Within r2SCAN meta-GGA, tantalum interstitial in amorphous Ru$_{46}$W$_{28}$N$_{26}$ (relaxed from the largest voids, mean over sites) (remark: a learned potential made the glass) is found to have a QTAIM charge of Ta at the saddle point of the hop with the smallest migration barrier of 1.64 e, a volume enclosed by the zero-flux surfaces around Ta at the lowest-barrier hop's saddle point of 13.0 Å3, a Ta magmom at the transition state of the easiest hop of 0 Bohr magnetons and a closest-atom distance from Ta at the transition state of the lowest-barrier diffusion hop of 2.06 Å.